Calculated properties

Task: estimate the HSE06 result for a neutral Au-on-Mg antisite (site 1 of 2) in Mg2Au (Pnma) (24-atom cell).
Answer: electronic density of states near the Fermi level (within about 0.4 eV) 0.271 states/eV per atom

Task: estimate the vdW-DF-C09 result for the LiIO3 (10-10) surface (P6_3) (14.0 Å slab).
Answer: ionization potential (IP) 6.4 eV